r²SCANh gives ordered Mg$_{0.5}$Zn$_{0.5}$SnO$_{3}$ [R3, #146] a calculated bandgap energy of 3.0 eV.
DFT (PBEsol) predicts that double perovskite Sr$_{2}$ZnWO$_{6}$ [P2$_{1}$/c, #14] has a calculated bandgap energy of 3.1 eV.
DFT (PBE) gives Fe$_{2}$NiAl$_{3}$ [P-3m1, #164] a calculated bandgap energy of 0.0 eV.
HSEsol gives a (010) film of ordered Sn$_{0.5}$Si$_{0.5}$O$_{2}$ (~10 Å slab cut parallel to the {110} planes of the tetragonal parent structure) a calculated bandgap energy of 2.7 eV.